Simulation summary

amorphous In-Zn oxide (In:Zn = 1:2), O atom (neighbours Zn at 1.93 Å (which has 4 O), Zn at 1.96 Å (4 O), In at 2.16 Å (6 O), Zn at 2.28 Å (5 O); 3.98 Å from the defect) at an O vacancy (charge 0; the missing O was bonded to 1 In and 3 Zn; nearest metals Zn at 1.5 Å, Zn at 1.7 Å, Zn at 1.8 Å, In at 2.8 Å and In at 2.9 Å), 1 eV broadening, energy scale calibrated to ZnO's measured peak
functional: LAK with a full core hole on r2SCAN geometries
remark: such values missed their lab check; a learned potential made the glass
oxygen K-edge XAS onset (0.25 Mb cross-section threshold): 531.79 eV
normalized first moment of the O K-edge XAS spectrum over 528–548 eV: 538.37 eV
oxygen K-shell absorption peak energy Ep (only peak): 533.8 eV